DFT results

Ge4SnSiN8 (space group R3m) by PBEsol -> formation energy -0.14 eV/atom
NbWMoSi6 (space group Fmm2), (100) surface, 4.6 Å film by PBEsol -> work function 4.27 eV
Ge₂Si₅ (space group R3m, no. 160), As_Si defect (site 3 of 10), 1 in 30 by PBEsol -> substitution energy 0.57 eV
Ga₂InP₃ (space group P3m1, no. 156) by PBEsol -> calculated widest gap near the Fermi level 0.938 eV, calculated gap between filled and empty levels 0.938 eV